Computed values

| formula | symmetry | system | functional | average DOS within approximately ±0.4 eV of the Fermi level [states/eV per atom] |
|---|---|---|---|---|
| HfTi5N5 | C2/m | Zr substituting for Hf, 1 in 4 | r2SCAN+SOC | 0.465 |
| LaZnSn | P63/mmc | Ba_{La} (site 1 of 2), substitution level 1/12 | HSE | 0.144 |